Calculations on NiGe(BO3)2 (space group R-3, rhombohedral) with r2SCAN+U yield a G of 111 GPa and a Young's modulus E of 281 GPa. With r2SCAN meta-GGA, we obtain for NaCuTe2 (space group P2_1/c, monoclinic) a G of 9 GPa and a Young's modulus E of 24 GPa. Calculations on Ba5(BO3)3(CN) (space group C2221) with r2SCAN meta-GGA yield a G of 22 GPa and a Young's modulus E of 60 GPa. With r2SCAN+rVV10, we obtain for ScTiNi2Sn2 (space group R3m, rhombohedral) a G of 58 GPa and a Young's modulus E of 151 GPa. Calculations on TiTe4 (space group P4/mcc, tetragonal) with r2SCAN+rVV10 yield a G of 24 GPa and a Young's modulus E of 58 GPa. Calculations on AgIn32As7P24 (space group Cmm2) with r2SCAN+rVV10 yield a G of 29 GPa and a Young's modulus E of 75 GPa. With r2SCAN+rVV10, we obtain for SrPdIn4 (space group Cmcm) a G of 30 GPa and a Young's modulus E of 78 GPa. With r2SCAN meta-GGA, we obtain for InTa3O9 (space group P2_1/m, monoclinic) a G of 61 GPa and a Young's modulus E of 157 GPa. With r2SCAN meta-GGA, we obtain for FePd8 (space group I4/mmm) a G of 65 GPa and a Young's modulus E of 175 GPa. Calculations on Mo3N2 (space group R-3m, rhombohedral) with DFT (PBEsol) yield a G of 166 GPa and a Young's modulus E of 430 GPa. Calculations on Pa5Sc3 (space group P4/mmm, tetragonal) with r2SCAN meta-GGA yield a G of 31 GPa and a Young's modulus E of 82 GPa. Calculations on orthorhombic ZnTa2O6 with r2SCAN meta-GGA yield a G of 74 GPa and a Young's modulus E of 193 GPa.